Task: estimate the a mean-field microkinetic model on rev-vdW-DF2 (worse than guessing on published processes) result for ABC-type thermal ALD of CoAl (A = Co(iPr2DAD)2, B = Al(CH$_{3}$)$_{2}$Cl, C = H$_{2}$) on CoAl(110) with Al/Co termination (doses: 10 Pa for 2 s then 100 Pa for 10 s then 100 Pa for 10 s, with 5 s purges, iPr-dad: 1,4-diisopropyl-1,4-diazabutadiene) (remark: this model missed its lab check; the model has no sink for the precursor's carbon, so any that stays limits growth; no growth of CoAl; that may be false, as this functional puts deposition too far uphill).
Answer: net per-cycle Al growth at 100 °C 0.00 atoms/nm² and net per-cycle Co growth at 100 °C 0.00 atoms/nm²